First-principles data

Compound & Symmetry & System & Method & Remark & Result & expt. \\
\hline
CFKO$_3$Sr & #187 & - & PBEsol & without LO-TO splitting & highest zone-center phonon frequency 1430 cm⁻¹ & - \\
Lu$_2$Mn$_3$NiSn$_4$ & #21 & at the lattice parameters of Lu$_2$Mn$_3$NiGe$_4$ & MACE-MPA-0 (machine-learned potential) & without LO-TO splitting & highest zone-center phonon frequency 359 cm⁻¹ & - \\
As$_2$AuIn$_3$Te$_2$ & #115 & pressure: 4 GPa & OFR2 & - & calculated band gap 0.0 eV & - \\
Al$_2$As$_5$In$_4$P & #156 & - & r2SCAN+rVV10 & - & formation energy -0.4 eV per atom & - \\
cinnabar-type HgSe & - & - & HSEsol & - & highest zone-centre vibration of the computed cell 229.7 cm⁻¹ & - \\
HfSe$_4$Ti & #10 & pressure: 4 GPa & r2SCAN+D3(BJ) & - & longest distance from Hf to its first shell of neighbours 2.621 Å; change in volume -8.676 % & - \\
Pb$_3$SSe$_2$ & #15 & - & optB88-vdW & - & formation energy -0.7 eV per atom & - \\
Pd3PtAg2Ga2 & I4mm & - & r2SCAN+SOC & - & density of states within about 0.4 eV of the Fermi level 0.274 states/eV per atom; energy of mixing from Pt2AgGa and Pd2AgGa in the P4/mmm structure -5.255 meV/atom & - \\
Zr4N3 & I4/mmm & - & PET-MAD-S 1.6 (machine-learned potential) & - & volume 14 Å³ per atom & - \\
Al$_2$As$_4$Ga$_5$Sb$_3$ & #160 & -0.5% (10$\bar{1}$0) biaxial strain & PBEsol & without LO-TO splitting & highest zone-center phonon frequency 363 cm⁻¹ & - \\
BSe & R-3m & +1.6% biaxial strain in the (0001) plane, other dimensions held & LDA & - & energy relative to the unstrained cell 6.895 meV/atom; mean in-plane stress, positive in tension 4.446 GPa & - \\
Cl$_4$Na$_2$Zn & #65 & - & r²SCAN & - & volume 24 Å³ per atom & - \\
CoV$_2$ & #140 & - & PET-OMat-S (machine-learned potential) & - & lowest optical phonon at the zone centre (negative if imaginary) 157.4 cm⁻¹ & - \\
gupeiite (Fe$_3$Si) & - & - & r2SCAN+SOC & - & net magnetic moment 1.7 μB per atom & saturation moment per atom = 1.15 μB (D0_3, polycrystal, 300 K, MPMS magnetometry) \\
CuMnPt$_8$ & #83 & - & PBEsol+DMFT & not the ground state & calculated band gap 0.0 eV & - \\
GaTaY & #129 & - & PBEsol & - & bulk modulus 95 GPa & - \\
Br$_2$CaCl$_4$Pb$_2$ & #8 & - & vdW-DF-C09 & - & shear modulus (Hill average) 9.44 GPa; Young's modulus (Hill average) 25.44 GPa; highest zone-centre vibration of the computed cell 256.5 cm⁻¹; Poisson's ratio (Hill average) 0.347; longitudinal speed of sound in a polycrystal 2.895 km/s; transverse speed of sound in a polycrystal 1.401 km/s & - \\
AlCdGaSSe$_3$ & #1 & -1% (001) biaxial strain & HSE06 & - & calculated smallest direct gap 2.989 eV; energy relative to the unstrained cell 0.724 meV/atom; mean in-plane stress, positive in tension -0.463 GPa & - \\
MoNi$_3$Ru$_3$Ti & #99 & - & PET-OMat-S (machine-learned potential) & - & bulk modulus 226 GPa & - \\
Nb$_2$RhTa & #123 & - & r²SCAN & - & volume 17 Å³ per atom & - \\
Ca$_4$NPSe & #63 & - & MACE-MPA-0 (machine-learned potential) & - & shear modulus (Hill average) 35.77 GPa; Young's modulus (Hill average) 87.47 GPa; highest zone-centre vibration of the computed cell 469.5 cm⁻¹; Poisson's ratio (Hill average) 0.223; longitudinal speed of sound in a polycrystal 5.836 km/s; transverse speed of sound in a polycrystal 3.486 km/s & - \\
AlCu & #11 & - & PBEsol & - & density of states within about 0.4 eV of the Fermi level 0.267 states/eV per atom; Drude plasma energy (mean over directions) 8.256 eV; resistivity times mean free path, ρλ (mean over directions) 8.652 10⁻¹⁶ Ω m² & - \\
Cs$_3$FO$_4$Se & #215 & at the lattice parameters of Cs$_3$TeO$_4$F & HSE06 & - & lowest optical phonon at the zone centre (negative if imaginary) 36.84 cm⁻¹ & - \\
SnTaZr$_2$ & #63 & - & AM05 & - & density of states within about 0.2 eV of the Fermi level 0.848 states/eV per atom & - \\
N$_3$TaZn$_2$ & #36 & - & PBEsol & - & lowest optical phonon at the zone centre (negative if imaginary) 91.43 cm⁻¹; mean lattice thermal conductivity at 300 K 22.19 W/(m K); mean lattice thermal conductivity at 300 K with a single isotope of each element 23.31 W/(m K) & - \\
Cl & #64 & pressure: 8 GPa & optB86b-vdW & - & lowest optical phonon at the zone centre (negative if imaginary) 77.13 cm⁻¹ & - \\
HfSiO4 & I41/amd & +2% biaxial strain in the (110) plane & SevenNet-l3i5 (machine-learned potential) & - & energy relative to the unstrained cell 8.445 meV/atom; mean in-plane stress, positive in tension 6.122 GPa & - \\
AgAu$_4$In & #12 & uniaxial [001] strain of -1.6% & PET-OMAD-S (machine-learned potential) & - & volume 17 Å³ per atom & - \\
CaOS$_3$Sb$_2$ & #8 & at the lattice parameters of CaIn$_2$S$_3$O & r²SCAN & doubtful & mean electronic relative permittivity 8.651; long-wavelength refractive index (mean over directions) 2.941 & - \\
Pb6S5Te & C2/m & - & HSE06 & - & mean distance from the Pb site to its 6 nearest neighbours 3.037 Å & - \\
Cr$_5$Mo$_3$ & #123 & - & AM05 & - & formation energy 0.1 eV per atom & - \\
Ca$_2$MgS$_3$ & #71 & - & r2SCANh & - & calculated band gap 3.6 eV & - \\